Simulation summary

formula & space group & case & theory & E_f [eV] \\
\hline
trigonal TiZr3SeTe7 & P3m1 & neutral Te vacancy (site 4 of 7), 36 atoms per supercell, pure elements as reference & r2SCAN+D3(BJ) & 2.84 \\